DFT results

Calculations on the Re(Zn) defect in ordered Mg0.5Zn0.5O (Pmc2_1) (chemically ordered alloy) with DD-RSH-CAM yield an emission width at 300 K (hole capture at charge +2) of 0.71 eV.
With HSE06, we obtain for the Rh(Mg) defect in ordered Mg0.75Cd0.25Te (P-43m) (chemically ordered alloy) an emission width at 300 K (hole capture at charge -1) of 0.31 eV.
With HSE06, we obtain for vanadium (V, which isn't a vacancy) on Ti's site in tetragonal PbTiO3 (P4mm) (remark: this method missed its lab check on levels) an emission width at 300 K (electron capture at charge +1) of 0.68 eV.
Calculations on the Pt(Ge) defect in argutite (germanium dioxide) with HSE06 yield an emission width at 300 K (electron capture at charge +1) of 0.62 eV.
Calculations on the Pb(Be) defect in bromellite (beryllium oxide) with DD-RSH-CAM yield an emission width at 300 K (electron capture at charge +1) of 0.85 eV.
Calculations on interstitial Pd in ZrSiO4 (I41/amd) with DD-RSH-CAM (remark: a lower state may be missing; this method missed its lab check on levels) yield an emission width at 300 K (electron capture at charge +2) of 0.80 eV.
With HSE06, we obtain for Co on Al's site in Al8SbAs7 (F-43m) (an ordered alloy, on the 16e site with 3 As + 1 Sb neighbours at a mean 2.49 Å) (remark: this method missed its lab check on levels) an emission width at 300 K (electron capture at charge 0) of 0.21 eV.
With DD-RSH-CAM, we obtain for a vanadium-on-Al substitution in ordered AlSb0.5As0.5 (P-4m2) (chemically ordered alloy) (remark: this method missed its lab check on levels) an emission width at 300 K (hole capture at charge -1) of 0.27 eV.
Calculations on the Ti(Al) defect in rhombohedral lanthanum aluminate (R-3c) with HSE06 (remark: this method missed its lab check on levels) yield an emission width at 300 K (hole capture at charge 0) of 0.71 eV.
Calculations on the P(Ga) defect in CuAu-I Ga0.5Al0.5As (chemically ordered alloy) with HSE06 yield an emission width at 300 K (electron capture at charge +2) of 0.25 eV.
With DD-RSH-CAM, we obtain for the Re(Ta) defect in orthorhombic tantalum(V) nitride (8f position, CN = 6 (N), average neighbour distance 2.09 Å) an emission width at 300 K (hole capture at charge +1) of 0.51 eV.
Calculations on the Bi(In) defect in ordered In0.75Al0.25As (P-43m) (chemically ordered alloy) with HSE06 yield an emission width at 300 K (hole capture at charge 0) of 0.20 eV.
Calculations on the Ru(Ga) defect in ordered Ga0.5Al0.5Sb (P-4m2) (chemically ordered alloy) with DD-RSH-CAM yield an emission width at 300 K (hole capture at charge -1) of 0.22 eV.
Calculations on the Ta(Zn) defect in ordered Mg0.5Zn0.5Se (P-4m2) (chemically ordered alloy) with HSE06 yield an emission width at 300 K (electron capture at charge +2) of 0.34 eV.
With DD-RSH-CAM, we obtain for As on In's site in InAlP2 (P-4m2) an emission width at 300 K (hole capture at charge 0) of 0.27 eV.
Calculations on Sr on B's site in BN (F-43m) with HSE06 (remark: not converged with the cell's size; not checked against measurements) yield an emission width at 300 K (electron capture at charge 0) of 0.64 eV.
With HSE06, we obtain for the K(Sc) defect in ordered Sc0.125Al0.875N (Cm) (chemically ordered alloy) an emission width at 300 K (electron capture at charge -1) of 0.63 eV.
With HSE06, we obtain for a Bi atom occupying an Al lattice site in ordered Ga0.875Al0.125As (F-43m, no. 216) (ordered phase of the alloy) an emission width at 300 K (hole capture at charge 0) of 0.22 eV.
With DD-RSH-CAM, we obtain for the Mo(Zn) defect in ordered Mg0.25Zn0.75Se (P-43m) (chemically ordered alloy) an emission width at 300 K (hole capture at charge 0) of 0.35 eV.
Calculations on the Rh(Al) defect in YAG (YAG) (Wyckoff 16a site, 6-fold coordinated by O, mean neighbour distance 1.92 Å) with HSE06 yield an emission width at 300 K (electron capture at charge +1) of 0.65 eV.
With DD-RSH-CAM, we obtain for Pt on B's site in zinc-blende BP (F-43m) an emission width at 300 K (electron capture at charge +1) of 0.21 eV.
Calculations on the Ta(Zn) defect in ordered inverse spinel zinc orthostannate (P4_122) (Wyckoff 4a site, 6-fold coordinated by O, mean neighbour distance 2.13 Å) with HSE06 (remark: a lower state may be missing) yield an emission width at 300 K (hole capture at charge +2) of 0.61 eV.
Calculations on W on B's site in Al7BN8 (Cm) (an ordered alloy) with HSE06 yield an emission width at 300 K (electron capture at charge +2) of 0.67 eV.
Calculations on Br on O's site in cubic Sc2O3 (Ia-3) with DD-RSH-CAM (remark: this method missed its lab check on levels) yield an emission width at 300 K (electron capture at charge +2) of 0.76 eV.
With DD-RSH-CAM, we obtain for Pd on Mg's site in MgAl2O4 spinel (Fd-3m) an emission width at 300 K (hole capture at charge -1) of 0.76 eV.